Simulation summary

The reaction O-H* + Mo(cht)(CO)3 → O-Mo(CO)3(cht·H)* (Mo(cht)(CO)3 = tricarbonyl(cycloheptatriene)molybdenum) at a full inhibitor layer of bis(dimethylamino)dimethylsilane (bound by SiMe2(NMe2)2 + H* → SiC4H12N* + C2H7N; 2.1 per nm²), less one molecule per cell, on amorphous SiO2 with 4.1 OH per nm² (1.45 nm² cell, gas at 10 Pa) was studied in transition-state theory on optB88-vdW//r2SCAN+rVV10 (remark: not checked against measurements; a lower path may exist; one patch of a glass that a learned potential made; the reference layer relaxed to a lower form; the slab has a lower form; with estimated vibrations), where its Arrhenius activation energy of the surface reaction starting from the adsorbed state at 250 °C equals 1.40 eV, its base-10 logarithm of the unimolecular rate constant from the adsorbed state in s⁻¹ at 250 °C equals -0.9, its log10(k_−1/s⁻¹) for the reverse step at 250 °C equals 4.9 and its log10(r$_{fwd}$ / s⁻¹) per site at 250 °C, reverse reaction neglected equals -5.8.

The reaction Ru(EtCp)2 → C14H17Ru* + H* (by C-H scission; Ru(EtCp)2 = bis(ethylcyclopentadienyl)ruthenium) at a full inhibitor layer of acetic acid (bound by AcOH → C2H3O2* + ½ H2; 6.8 per nm²) on Co (0001), bare (1.47 nm² periodic slab, gas held at 10 Pa) was studied in transition-state theory on rev-vdW-DF2//r2SCAN+rVV10 (remark: not checked against measurements; an unconfirmed saddle; the inhibitors move aside, over an unknown barrier; with estimated vibrations), where its Arrhenius activation energy of the surface reaction starting from the adsorbed state at 250 °C equals 1.94 eV, its base-10 logarithm of the unimolecular rate constant from the adsorbed state in s⁻¹ at 250 °C equals -5.6, its log10(k_−1/s⁻¹) for the reverse step at 250 °C equals 9.7 and its log10 γ (γ = reaction probability per collision) at 250 °C equals -19.4.

The reaction HfCpCl3 → C5H4Cl3Hf* + H* (by C-H scission; HfCpCl3 = trichloro(cyclopentadienyl)hafnium) on Ru (0001), bare (1.01 nm² periodic slab, gas held at 10 Pa) was studied in transition-state theory on r2SCAN+rVV10 (remark: this method missed its lab check on sticking probabilities; the adsorbed molecule has a nearly broken bond), where its Arrhenius activation energy of the surface reaction starting from the adsorbed state at 250 °C equals 0.97 eV, its log10 of the frequency factor for reaction of the adsorbed molecule in s⁻¹ at 250 °C equals 13.0 and its base-10 logarithm of the unimolecular rate constant from the adsorbed state in s⁻¹ at 250 °C equals 3.7.

Within transition-state theory on rev-vdW-DF2//r2SCAN+rVV10, the reaction N-H* + MoO2Cl2 → N-MoO2Cl* + HCl on (3 NH$_{2}$ + 1 NH$_{3}$) per 4 top Al atoms on AlN(0001) (1.00 nm² periodic slab, gas held at 10 Pa) (remark: this method missed its lab check on sticking probabilities; a higher saddle may lie on the way; a lower path may exist; includes a surface proton's move; other bonds change too; the polar slab has an unscreened field; the saddle may be that of another motion) is found to have an Arrhenius activation energy of the surface reaction starting from the adsorbed state at 250 °C of 0.68 eV and a base-10 logarithm of the unimolecular rate constant from the adsorbed state in s⁻¹ at 250 °C of 6.8.